We ran LDA on Ru4NiSi5 (C2/m, monoclinic) (remark: doubtful: it includes the strain energy of another functional's geometry) and found that its ΔH_f is -0.57 eV per atom.
We ran r2SCAN+D4 on La6P5S (C2/m, monoclinic) and found that its ΔH_f is -1.99 eV per atom.
We ran MS0 on PoBiBr (P3m1, trigonal) (remark: doubtful: it includes the strain energy of another functional's geometry) and found that its ΔH_f is -0.42 eV per atom.
When CaNi4Sn6 (I-42m, tetragonal) is calculated with r2SCAN, the ΔH_f is -0.23 eV per atom.
When LaAu4 (I4/mmm, tetragonal) is calculated with PBEsol, the ΔH_f is -0.55 eV per atom.
We ran r2SCAN+D3(BJ) on Ba2LaRhO6 (Fm-3m, cubic) (remark: doubtful: it includes the strain energy of another functional's geometry) and found that its ΔH_f is -2.51 eV per atom.
When YRhGa (Pnma, orthorhombic) is calculated with HSE06 (remark: doubtful: it includes the strain energy of another functional's geometry), the ΔH_f is -1.05 eV per atom.
When ScNiAl (P-62m, hexagonal) is calculated with r2SCAN, the ΔH_f is -0.66 eV per atom.
We ran PET-OMAD-S (machine-learned potential) on Mg3ZnCd2S3Se3 (Cm, monoclinic) and found that its ΔH_f is -0.98 eV per atom.
When MnNi4Si2Ge4 (I-42m) is calculated with r2SCAN, the ΔH_f is -0.13 eV per atom.
We ran HSE06 on In6Al7 (R-3m, rhombohedral) (remark: doubtful: it includes the strain energy of another functional's geometry) and found that its ΔH_f is 0.11 eV per atom.
We ran N12 on Hf3Pd3Bi2Sb (P-6) and found that its ΔH_f is -0.43 eV per atom.